Compound, Space group, Method, Nearest-neighbour bond length d(Pm–Br) [Å], Nearest-neighbour bond length d(Na–Br) [Å], Nearest-neighbour bond length d(K–Br) [Å]
K2NaPmBr6, P2_1/c, r2SCAN+rVV10, 2.86, 2.90, 3.25